DFT results

Calculations on orthorhombic B5PBi2Sb2 (Imm2, no. 44) with MS2 yield a volume per atom of 17.4 Å^3/atom.

With HSE03, we obtain for monoclinic Y4SnAsS2 (P2/m, no. 10) a volume per atom of 24.2 Å^3/atom.

With PBEsol, we obtain for La8Al2Sb2SeS3 (C2/m) a volume per atom of 28.7 Å^3/atom.

With rigid-ion Morse (force field), we obtain for monoclinic TiGeO4 (C2/m, no. 12) a volume per atom of 10.8 Å^3/atom.